r2SCAN meta-GGA run on In₄Mg₄Zn in I4/mmm finished: ε1 at 633 nm = -39, ε″(633 nm) = 21
r2SCAN meta-GGA run on In₃Ni in Pnma finished: ε1 at 633 nm = -14, ε″(633 nm) = 28
r2SCAN meta-GGA run on CaLa₃Mg₄ in Pmmm finished: ε1 at 633 nm = -7.0, ε″(633 nm) = 16
r2SCAN meta-GGA run on MoPRu in P-62m finished: ε1 at 633 nm = 4.6, ε″(633 nm) = 32
r2SCAN meta-GGA run on Au₁₁Sc₃ in Immm finished: ε1 at 633 nm = -5.4, ε″(633 nm) = 13
r2SCAN meta-GGA run on Ag₆AuIn in P-6m2 finished: ε1 at 633 nm = -21, ε″(633 nm) = 6.4
r2SCAN meta-GGA run on Ba₃Mg₈Zn₃ in Immm finished: ε1 at 633 nm = -12, ε″(633 nm) = 15
r2SCAN meta-GGA run on BaPt2AlSn in P21/m finished: ε1 at 633 nm = -6.0, ε″(633 nm) = 14
r2SCAN meta-GGA run on AuMoPt₂ in P4/mmm finished: ε1 at 633 nm = -1.2, ε″(633 nm) = 27
r2SCAN meta-GGA run on CuMg₃Rh₂ in P4/mmm finished: ε1 at 633 nm = -11, ε″(633 nm) = 17
r2SCAN meta-GGA run on Au3Sn2 in Fdd2 finished: ε1 at 633 nm = -22, ε″(633 nm) = 25
r2SCAN meta-GGA run on CuHfZn₁₁ in C2/m finished: ε1 at 633 nm = 0.16, ε″(633 nm) = 24
r2SCAN meta-GGA run on Al₃PdRh₂ in P4/mmm finished: ε1 at 633 nm = -4.0, ε″(633 nm) = 11
r2SCAN meta-GGA run on YPdSi2 in Cmcm finished: ε1 at 633 nm = -0.05, ε″(633 nm) = 16
r2SCAN meta-GGA run on YRhSb2 in P4/nmm finished: ε1 at 633 nm = -7.4, ε″(633 nm) = 12
r2SCAN meta-GGA run on Sc6MnP2 in P-62m finished: ε1 at 633 nm = 0.19, ε″(633 nm) = 14
r2SCAN meta-GGA run on Cu₂Er₂In in P4/mbm finished: ε1 at 633 nm = -2.3, ε″(633 nm) = 15
r2SCAN meta-GGA run on Lu4AsS3 in I4/mmm finished: ε1 at 633 nm = -4.0, ε″(633 nm) = 1.7
r2SCAN meta-GGA run on BiC₂La₂ in C2/c finished: ε1 at 633 nm = 5.8, ε″(633 nm) = 10
r2SCAN meta-GGA run on Ga₂RuSc in P2₁/m finished: ε1 at 633 nm = 3.3, ε″(633 nm) = 23
r2SCAN meta-GGA run on HfTa2N in P4/nmm finished: ε1 at 633 nm = -8.3, ε″(633 nm) = 14
r2SCAN meta-GGA run on GaNiSb in F-43m finished: ε1 at 633 nm = 18, ε″(633 nm) = 30
r2SCAN meta-GGA run on Ag₃Ba₂Sn₅ in P-4m2 finished: ε1 at 633 nm = -2.2, ε″(633 nm) = 24
r2SCAN meta-GGA run on YbPd2As2 in I4/mmm finished: ε1 at 633 nm = -2.4, ε″(633 nm) = 14